Simulation summary

Calculations on an ultrathin sheet of copper(II) telluride (CuTe) with DFT-PBEsol yield a density of states within about 0.2 eV of the Fermi level of 0.318 states/eV per atom. With DFT-PBEsol, we obtain for orthorhombic SrCu2O3 (Cmmm) a density of states within about 0.2 eV of the Fermi level of 0.307 states/eV per atom.